- BaGa2UCl8 (Pmmm): r2SCAN+rVV10 field gradient Vzz (Ba) 4.55 ×10²¹ V/m², field gradient's asymmetry (Ba) 0.89, quadrupole coupling size (Ba) 25.9 MHz, highest NQR line (Ba) 14.6 MHz, field gradient Vzz (Ga) 1.75 ×10²¹ V/m², field gradient's asymmetry (Ga) 0.68
- Y2FeGaC (P4/mmm): r²SCAN field gradient Vzz (Y) -15.3 ×10²¹ V/m², field gradient's asymmetry (Y) 0.28, field gradient Vzz (Fe) -11.2 ×10²¹ V/m², field gradient's asymmetry (Fe) 0.12, field gradient Vzz (Ga) -0.79 ×10²¹ V/m², field gradient's asymmetry (Ga) 0.56
- Ba3SrO4 (Pm-3m): r²SCAN field gradient Vzz (Ba) -0.22 ×10²¹ V/m², field gradient's asymmetry (Ba) 0.00, quadrupole coupling size (Ba) 1.28 MHz, highest NQR line (Ba) 0.641 MHz, field gradient Vzz (Sr) 0.00 ×10²¹ V/m²
- Sr2GdCu2GaO7 (Ima2): r2SCAN+U field gradient Vzz (Ga) -9.24 ×10²¹ V/m², field gradient's asymmetry (Ga) 0.17, quadrupole coupling size (Ga) 38.2 MHz, highest NQR line (Ga) 19.2 MHz